Simulation summary

compound  symmetry  functional  remark  highest Γ-point phonon frequency [cm^-1]
Tl2NaLaF6 (thallium sodium lanthanum fluoride)  I4/m  PET-MAD-S 1.6 (machine-learned potential)  without LO-TO splitting  439
ordered BaCl1.5Br0.5  P-3m1  GGA-PBEsol  without LO-TO splitting  213